DFT results

With rev-vdW-DF2, we obtain for HiPr-amd adsorbed on Al/Cu-terminated θ-CuAl2(101) (HiPr-amd: N,N'-diisopropylacetamidine) a nearest-neighbour N_ads–Al_surf distance of 1.98 angstrom, a r_max(C–C), adsorbate-internal bonds of 1.54 angstrom and a longest C-N bond length in the adsorbate of 1.49 angstrom.